Simulation summary

DFT-LDA run on rhombohedral K₂LiLuCl₆ (R3̄m, rhombohedral) finished: heat of formation = -2.2 eV per atom
vdW-DF-C09 run on rhombohedral SrTiO₂ (R3m, rhombohedral) (remark: doubtful) finished: heat of formation = -2.5 eV per atom
MACE-MPA-0 (machine-learned potential) run on MgIn2SnO6 (P-6m2) finished: heat of formation = -1.8 eV per atom
PET-MAD-S 1.6 (machine-learned potential) run on delta-GaSe (remark: doubtful: it includes the strain energy of another functional's geometry) finished: heat of formation = -0.7 eV per atom [measured: GaSe (phase not stated): formation enthalpy -146.4 kJ/mol (298 K)]
GGA-PBEsol run on orthorhombic NbP₂O₆ (Pbca, orthorhombic) finished: heat of formation = -1.9 eV per atom
SevenNet-l3i5 (machine-learned potential) run on rhombohedral ordered AlAs₀.₅Sb₀.₅ (R3m, rhombohedral) finished: heat of formation = -0.3 eV per atom
rVV10 run on hexagonal TiMo₃Te₈ (P6̄m2, hexagonal) finished: heat of formation = -0.3 eV per atom
GGA-PBE run on orthorhombic ScNbSi₂ (Pmn2₁, orthorhombic) finished: heat of formation = -0.7 eV per atom